| Compound | System | Theory | Remark | Triplet-to-singlet electronic energy change [eV] |
|---|---|---|---|---|
| gaseous CuF(hfac)⁺ | triplet, cation of: fluoro(hexafluoroacetylacetonato)copper | B2GP-PLYP-D3(BJ)//ωB97X-D3(BJ) | the singlet is spin-contaminated, so the true gap is probably about twice this; a ground state's spin is unsure | 0.02 |
| gaseous MoCl4(thf)2 | name: tetrachlorobis(tetrahydrofuran)molybdenum | r2SCAN-D4//ωB97X-D3(BJ) | the singlet is spin-contaminated, so the true gap is probably about twice this | 0.32 |